Simulation summary

Q: What does HSE06 give for an O vacancy with 2 neighbouring Y substituted for 2 Hf, in the near-interface region of the monoclinic HfO2(001)/amorphous SiO2 stack (at a depth of 0.7 Å in monoclinic HfO2 from interface 1) (remark: one site in one model; shallow levels aren't counted)?
A: The stable charge state with the Fermi level at the VBM of monoclinic HfO2 is 0.00 e and the stable charge state for a Fermi level at the conduction band bottom of monoclinic HfO2 is -1 e.